Calculated properties

Formula, Space group, Case, Method, Remark, Calculated Eg [eV], experiment
In2ZnS4, P-42m, -, v2-sregTM, -, 1.81, "In2ZnS4 (phase not stated): optical gap 2.47 eV (powder, direct Tauc plot, sample DI-120 prepared at 120 C, diffuse reflectance)"
RuGa2, Fddd, "(001) surface, 6.5 Å film", HSE, -, 0.00, "bulk RuGa2 (Fddd): optical gap 0.85 eV (300 K, direct)"
alpha-RuP4, -, -, GGA-PBEsol, -, 0.65, "band gap 0.38 eV (r, CdP4 type, powder, 300 to 500 K, thermal gap, twice the resistivity activation energy, resistivity vs temperature)"
Sn2VSe6, R-3, -, HSE06+D3(BJ), not the ground state; doubtful, 0.00, -
Pd3Ge, Pnma, -, HSE, -, 0.00, -
ZnPdYb, -, "(001)-cut slab, about 8 Å thick, with La for the outermost Yb", HSE, -, 0.00, -
ordered Ge0.75Si0.25, Pmc21, "(010) facet, 20.6 Å film, hydrogen-capped", TPSS, -, 0.47, -
V4N3, I4/mmm, -, HSE, -, 0.00, -
In2GeTe, I-42d, "(110) facet, 9.0 Å film", HISS, -, 1.46, -
SnSr2Sb2, P4/mbm, "(100) facet, 4.1 Å film", HSEsol+SOC, -, 0.00, -
RhCo3Y2, R-3m, -, WC, not the ground state, 0.00, -
TlTbSe2, R-3m, -, HSE, doubtful, 1.42, -
Ga2Ru2La2C, -, "(100)-cut slab, about 13 Å thick (on the ordered crystal's own axes), with In for the outermost Ga", HSE, -, 0.00, -
AlTa2C, R3m, "(11-20) facet, 4.6 Å film", HSE, -, 0.00, "bulk AlTa2C (211 MAX phase, P63/mmc): band gap 0 eV (a metal, no gap)"
RuV2Ti, F-43m, -, mTASK, -, 0.00, -
GaCuY2, -, "(110)-cut slab, about 7 Å thick, with Al for the outermost Ga", rev-vdW-DF2, -, 0.00, -
In2AuPd8, Immm, "(001) facet, 6.0 Å film", GGA-PBEsol, -, 0.00, -
AlZn2Mg2, -, "(100)-cut slab, about 13 Å thick (on the ordered crystal's own axes), with Pb for the outermost Mg", PBEsol+D3(BJ), -, 0.00, -
CuLaCaTe3, P21/m, -, HSE03, -, 0.99, -
Ga5CrTi6, Immm, "(001) facet, 6.0 Å film", GGA-PBEsol, -, 0.00, -
CuSrO4, P-1, "(001) facet, 6.1 Å film", HSE, doubtful: the gap is so narrow that the bands may be crossed or inverted, 0.03, -
ordered In0.4Al0.6P0.6As0.4, Cm, "(010) facet, 6.1 Å film", HISS+SOC, -, 1.41, -
Pt4RhV5, P4/mmm, "(110) facet, 7.6 Å film", HSE, -, 0.00, -
AuAgP2O4, Pm, -, HSE06+D3(BJ), -, 0.90, -